Simulation summary

formula & symmetry & theory & mixing energy relative to CrCo$_2$GaC and CrFe$_2$GaC in the P4/mmm structure [meV atom⁻¹] & ν (Hill average) & speed of sound (longitudinal, polycrystalline) [km/s] & aggregate shear-wave velocity V$_S$ [km/s] & Debye temperature (elastic) [K] \\
\hline
Ga$_2$CoFe$_3$Cr$_2$C$_2$ & Fmmm & DFT (PBEsol) & 0.461 & 0.267 & 7.087 & 3.999 & 603.9 \\